Computed values

OFR2 run on FePtNi2 (I-4m2) finished: calculated band gap = 0.0 eV
DFT-r2SCAN run on HfMn2As2 (No. 139) finished: density = 9.878 g/cm³, mean distance to the nearest neighbour = 2.429 Å, lattice constant a = 3.991 Å, lattice constant c = 9.249 Å, mean distance from As to its 5 nearest neighbours = 2.308 Å
RPA@r²SCAN run on AuAg (No. 166) finished: formation energy = 0.0 eV/atom [experiment: Ag0.5Au0.5 (alloy, Fm-3m): formation enthalpy = -0.95 kcal/mol (solid solution)]
PET-MAD-S 1.6 (machine-learned potential) run on chalcopyrite copper gallium telluride finished: formation energy = -0.4 eV/atom [experiment: formation enthalpy = -168.2 kJ/mol]